Simulation summary

The (10$\bar{1}$0) surface of breithauptite (NiSb) (P6$_{3}$/mmc, #194) (t$_{film}$ = 6.9 Å) was studied in r2SCAN, where its work function equals 4.79 eV.
Within HSE06, the (100) surface of tetragonal BaBiO$_{2}$Br (I4mm, #107) (t$_{film}$ = 8.1 Å) is found to have an electron affinity of 2.56 eV.
Within PBE, cubic In$_{4}$SbAs$_{3}$ (P$\bar{4}$3m, #215) is found to have an energy of mixing from InSb and InAs in the F-43m structure of 16.97 meV/atom.
Within PET-MAD-S 1.6 (machine-learned potential), monoclinic Hf$_{5}$ZrAlGaN$_{2}$ (Cm, #8) is found to have a formation energy of -1.09 eV per atom.
Within revPBE, the (001) surface of orthorhombic PtS$_{2}$ (Pnnm, #58) (t$_{film}$ = 3.7 Å) is found to have an ionization energy of 4.93 eV.
Within PBEsol, the (100) surface of tetragonal Ga$_{2}$Te$_{5}$ (I4/m, #87) (t$_{film}$ = 11.8 Å) is found to have an ionization energy of 5.34 eV.
zinc-blende GaSb was studied in PBE, where its volume equals 30.0 Å³ per atom.
The (100) surface of B19 WIr (Pmma, #51) (t$_{film}$ = 11.1 Å) was studied in LDA (remark: doubtful: it includes the strain energy of another functional's geometry), where its surface energy equals 3.49 J/m².
The (110) surface of tetragonal TaNbC$_{2}$ (P4/mmm, #123) (t$_{film}$ = 4.4 Å) was studied in PBEsol, where its work function equals 3.43 eV.
Within PBEsol, a neutral vacancy on the O sublattice in cubic WO$_{3}$ (Pm$\bar{3}$m, #221) (32 atoms per supercell) is found to have a mean outward shift of the defect site's first shell of neighbours of 0.104 Å and a largest shift of a host atom of 0.104 Å.
A C-on-N substitution in rock-salt ScN (1 out of 16) was studied in MACE-MPA-0 (machine-learned potential), where its substitution energy equals 3.55 eV.
Within PBEsol, the (110) surface of tetragonal RuFe$_{2}$Ni$_{3}$ (P4/mmm, #123) (t$_{film}$ = 7.1 Å) is found to have a magnetic moment of 1.29 μB per atom.
Within HSE06, a neutral vacancy on the Sc sublattice (5-fold site) in rhombohedral Sc$_{4}$Y$_{2}$O$_{9}$ (R3, #146) (60 atoms per supercell) is found to have a calculated widest gap near the Fermi level of 3.164 eV, a calculated gap between filled and empty levels of 1.847 eV, a net spin moment of the cell of 1 μB and a largest spin moment on one atom of 0.559 μB.
Within PET-OMat-S (machine-learned potential), a Cl-on-Se substitution in trigonal AgSbSeTe (P3m1, #156) (doped at 1 in 9, biaxially strained by -2% in the (0001) plane) is found to have a substitution energy of -0.58 eV.
monoclinic ScInN$_{2}$ (C2/m, #12) was studied in PET-OMat-S (machine-learned potential) (remark: without LO-TO splitting), where its highest zone-center phonon equals 559 cm⁻¹.
Within PET-MAD-S 1.6 (machine-learned potential), neutral antisite S on the Se sublattice in trigonal ZrWS$_{3}$Se (P3m1, #156) (relative to the pure elements, supercell of 24 atoms) (remark: doubtful: it includes the strain energy of another functional's geometry) is found to have a formation energy of -0.49 eV.